orthorhombic Mg2CoRhSi (space group Pmc2_1); OFR2 (remark: doubtful: it includes the strain energy of another functional's geometry); energy of mixing from Mg2Co2Si and Mg2Rh2Si in the P4/mbm structure 0.151 meV/atom